Calculated properties

compound  space group  functional  remark  formation energy from the elements [eV per atom]
GaAlBi2  P63mc  DFT (LDA)  doubtful: it includes the strain energy of another functional's geometry  0.24